Computed values

- (100) ordered TiSe₀.₅S₀.₅ surface (Imm2, #44), 5.0 Å slab: PBE DOS within ~0.2 eV of EF 0.903 states/eV per atom
- (111) elemental tantalum surface (Im3̄m, #229), 6.7 Å slab: LDA DOS within ~0.2 eV of EF 1.055 states/eV per atom
- full-Heusler FeCo₂Si: r2SCAN (remark: doubtful) DOS within ~0.2 eV of EF 0.207 states/eV per atom, spin polarization near EF 36.51 %
- GeSiCSn (R3m, #160): PBEsol DOS within ~0.2 eV of EF 0.050 states/eV per atom
- (110) β-elemental tin surface (I4₁/amd, #141), 6.3 Å slab: LDA DOS within ~0.2 eV of EF 1.040 states/eV per atom
- (001) tetragonal tungsten silicide surface (I4/mmm, #139), 11.7 Å slab: PBEsol DOS within ~0.2 eV of EF 0.505 states/eV per atom
- (010) oP10-iron tetraboride surface, 5.3 Å slab: PBE (remark: doubtful) DOS within ~0.2 eV of EF 0.502 states/eV per atom
- ordered Hg₀.₅Zn₀.₅Se₀.₅Te₀.₅ (R3m, #160): PBE (remark: doubtful) DOS within ~0.2 eV of EF 0.019 states/eV per atom
- (110) Rh₂LiAs surface (Fm3̄m, #225), 10.3 Å slab: r2SCAN DOS within ~0.2 eV of EF 0.420 states/eV per atom
- MnFeSe2 (P-4m2), sheet, 2 layers: rev-vdW-DF2 DOS within ~0.2 eV of EF 0.877 states/eV per atom, spin polarization near EF -9.17 %, maximum local spin moment 1.502 Bohr magnetons
- VPt3 (Pm-3m), (111) surface, 6.7 Å film: PBEsol DOS within ~0.2 eV of EF 1.218 states/eV per atom, spin polarization near EF 47.44 %, maximum local spin moment 1.192 Bohr magnetons
- (0001) dhcp cobalt metal surface (P6₃/mmc, #194), 18.2 Å slab: PBE DOS within ~0.2 eV of EF 0.881 states/eV per atom, spin polarization near EF -64.65 %, maximum local spin moment 1.767 Bohr magnetons
- (111) Ag₃Ti surface (Pm3̄m, #221), 9.4 Å slab: LDA DOS within ~0.2 eV of EF 1.219 states/eV per atom, spin polarization near EF 55.03 %, maximum local spin moment 1.550 Bohr magnetons
- TiPdAlAs (Pmn21), (100) surface, 5.4 Å film: PBEsol (remark: doubtful) DOS within ~0.2 eV of EF 0.396 states/eV per atom
- ordered Sn₀.₅Ge₀.₅ (Pmma, #51): RPBE (remark: doubtful) DOS within ~0.2 eV of EF 0.099 states/eV per atom
- CuSnO2 (P4mm), sheet, 1 layer: PBE+D3 (remark: doubtful) DOS within ~0.2 eV of EF 0.282 states/eV per atom
- (010) ordered Hf₀.₈Zr₀.₂N surface (Immm, #71), 4.5 Å slab: PBEsol DOS within ~0.2 eV of EF 0.448 states/eV per atom
- B20 NiSi (P213): PBEsol DOS within ~0.2 eV of EF 0.327 states/eV per atom
- (112̄0) WTiC₂ surface (R3̄m, #166), 9.1 Å slab: LDA DOS within ~0.2 eV of EF 0.376 states/eV per atom
- (110) NiCoW₂ surface (Pmmm, #47), 4.3 Å slab: PBEsol DOS within ~0.2 eV of EF 1.241 states/eV per atom
- rutile iridium(IV) oxide: PBEsol DOS within ~0.2 eV of EF 0.496 states/eV per atom
- NbBiCl (P3m1), sheet, 3 layers: rev-vdW-DF2 (remark: doubtful: the differences between the cells may be largely numerical noise or rounding) DOS within ~0.2 eV of EF 0.567 states/eV per atom
- (112̄0) Si₃C surface (P3m1, #156), 5.1 Å slab: PBEsol DOS within ~0.2 eV of EF 0.477 states/eV per atom
- AuMg₃, slab model of the (0001) surface, ca. 8 Å thick, outermost magnesium exchanged for scandium: r2SCAN DOS within ~0.2 eV of EF 0.555 states/eV per atom
- δ-hafnium(III) nitride: r2SCAN DOS within ~0.2 eV of EF 0.300 states/eV per atom, ⟨vF⟩ 11.06 10⁵ m/s
- Pt2Ni3Cu, (001) film, about 12 Å thick ({101} on the underlying tetragonal axes), with Co for the outermost Ni: RPBE DOS within ~0.2 eV of EF 1.208 states/eV per atom, spin polarization near EF -52.29 %, maximum local spin moment 1.799 Bohr magnetons
- NiFe (C2), (100) surface, 8.1 Å film: r2SCAN DOS within ~0.2 eV of EF 0.645 states/eV per atom, spin polarization near EF -53.10 %, maximum local spin moment 3.089 Bohr magnetons
- (112̄0) CuAl surface (R3̄m, #166), 8.3 Å slab: PBE DOS within ~0.2 eV of EF 0.433 states/eV per atom
- (001) rock salt zirconium(III) nitride surface (Fm3̄m, #225), 4.6 Å slab: RPBE DOS within ~0.2 eV of EF 0.355 states/eV per atom
- ordered Zr₀.₅Ti₀.₅Se₂ (P2/m, #10), atomically thin sheet, 1L nanosheet: LDA (remark: doubtful) DOS within ~0.2 eV of EF 0.180 states/eV per atom
- (112̄0) hcp platinum surface, 5.5 Å slab: PBE DOS within ~0.2 eV of EF 1.833 states/eV per atom
- titanium(III) bromide (P1̄, #2): PBE+D3(BJ) DOS within ~0.2 eV of EF 0.481 states/eV per atom, spin polarization near EF 99.93 %, maximum local spin moment 0.749 Bohr magnetons